First-principles data

Within PBEsol+D3, ordered Na0.5Li0.5S (space group P3m1) (+0.5% equibiaxial strain in (0001)) is found to have a mean electron effective mass of 0.54 electron masses.
Within DFT-LDA, hafnium tetrachloride (space group P2/c) (uniaxial strain ε = -1% along [001]) (remark: doubtful: the differences between the cells may be largely numerical noise or rounding) is found to have a mean electron effective mass of 2.47 electron masses.
HgZn5Te6 (space group Cm) (-3% biaxial strain in the (100) plane) was studied in MS2, where its mean electron effective mass equals 0.09 electron masses.
ScAgBr4 (space group P2/m) (uniaxial strain ε = -1.6% along [001]) was studied in vdW-DF-C09 (remark: doubtful), where its mean electron effective mass equals 1.43 electron masses.
Within optB88-vdW, HgBr (space group I4/mmm) (-0.8% uniaxial strain along [100]) is found to have a mean electron effective mass of 0.34 electron masses.
Within GGA-PBEsol, Sr3HfTi2O9 (space group Cmmm) (+2% equibiaxial strain in (001)) (remark: doubtful: the result may have an error that comes from the set-up or the analysis) is found to have a mean electron effective mass of 0.61 electron masses.
ScAlN2 (space group P4/mmm) (+1.6% biaxial strain in the (110) plane) was studied in GGA-PBEsol, where its mean electron effective mass equals 0.20 electron masses.
Within PBE+D4, ordered AlSe0.5S0.5 (space group R3m) (+1.2% equibiaxial strain in (0001)) is found to have a mean electron effective mass of 0.46 electron masses.